Simulation summary

[PBEsol+DMFT] MgRhCoSi (F-43m), neutral Mg antisite on the Co site, 32-atom supercell: largest lasting magnetic moment of any d shell in the paramagnetic regime = 0.260 Bohr magnetons, largest instantaneous d-electron local moment = 1.343 Bohr magnetons
[PBEsol+DMFT] K2TiWN4 (I-4), neutral Ti antisite on the K site (site 1 of 2), 40-atom supercell: largest lasting magnetic moment of any d shell in the paramagnetic regime = 1.927 Bohr magnetons, largest instantaneous d-electron local moment = 2.055 Bohr magnetons
[PBEsol+DMFT] Ta2NiS4 (P-3m1), free-standing 2D crystal, layer number N = 1: largest lasting magnetic moment of any d shell in the paramagnetic regime = 0.451 Bohr magnetons, largest instantaneous d-electron local moment = 1.042 Bohr magnetons, QP mass enhancement = 1.807
[PBEsol+DMFT] KCrC4H4O10 (C2/m), neutral O-site vacancy (site 1 of 3), 40-atom supercell: largest lasting magnetic moment of any d shell in the paramagnetic regime = 2.957 Bohr magnetons, largest instantaneous d-electron local moment = 3.094 Bohr magnetons
[PBEsol+DMFT] spinel Lu2FeS4: largest lasting magnetic moment of any d shell in the paramagnetic regime = 3.444 Bohr magnetons, largest instantaneous d-electron local moment = 3.508 Bohr magnetons
[PBEsol+DMFT] half-Heusler TiPtGe: largest lasting magnetic moment of any d shell in the paramagnetic regime = 0.065 Bohr magnetons, largest instantaneous d-electron local moment = 1.557 Bohr magnetons
[PBEsol+DMFT] VSnS4 (Imma), neutral V vacancy, 36-atom cell: largest lasting magnetic moment of any d shell in the paramagnetic regime = 0.814 Bohr magnetons, largest instantaneous d-electron local moment = 1.827 Bohr magnetons
[PBEsol+DMFT] MnCu3Al4 (P4/mmm): largest lasting magnetic moment of any d shell in the paramagnetic regime = 2.523 Bohr magnetons, largest instantaneous d-electron local moment = 2.916 Bohr magnetons